Ni<sub>2</sub>RuSc<sub>5</sub> (I4/mcm, #140), Va<sub>Ni</sub><sup>0</sup> defect, supercell size: 32 atoms, reference: pure elements by PET-OMat-S (machine-learned potential) → energy of formation 1.17 eV
BaClN<sub>3</sub> (P2<sub>1</sub>/m, #11), (010) surface plane, 8.9 Å thick by DFT (r2SCAN) → surface formation energy 0.36 J/m^2
Pd8Al2Sb (C2/m), (100) surface, 13.2 Å film by hybrid DFT (HSE06) (remark: doubtful: it includes the strain energy of another functional's geometry) → surface formation energy 1.56 J/m^2
CO<sub>2</sub>Ti<sub>6</sub> (Pnnm, #58) by DFT-PBEsol → lowest zone-centre optic mode frequency (negative when imaginary) 94.77 cm^-1
GaLa<sub>2</sub>Rh<sub>3</sub>Si<sub>4</sub> (P-4m2, #115), Va<sub>Si</sub><sup>0</sup> defect (site 1 of 3), 30-atom host supercell by r2SCAN+SOC → density of states within about 0.4 eV of the Fermi energy 0.520 states/eV per atom
BaSr2In3 (P4/mmm) by HSE12s → computed VBM–CBM gap 0.00 eV
Bi<sub>2</sub>GaIn (I-42d, #122), (110) surface plane, 9.2 Å thick by DFT (r2SCAN) → ionization energy 4.25 eV
fergusonite GdNbO<sub>4</sub>, Ru<sub>Nb</sub> defect, site fraction 1/4 by DFT (r2SCAN) (remark: doubtful: a missing or small moment may come from starting with too little spin, or none) → total spin moment m<sub>s</sub> of the cell 29 Bohr magnetons